Computed values

r2SCAN predicts that substitutional germanium on the tungsten site (GeW) in SrWO₄ [C2/c] (1 in 4) has a lattice constant a of 7.669 Å, a lattice constant b of 11.92 Å, a lattice constant c of 5.419 Å, a mean distance from the doped site to its 4 nearest neighbours of 1.770 Å and a change in volume per atom of -0.684 %.
r2SCAN predicts that substitutional chlorine on the carbon site (ClC) (site 5 of 7) in Ti₃TaNb₃C₇ [R3m] (14.3% Cl) has a lattice constant a of 3.140 Å, a lattice constant c of 57.90 Å, a mean distance from the doped site to its 6 nearest neighbours of 2.837 Å and a change in volume per atom of 9.217 %.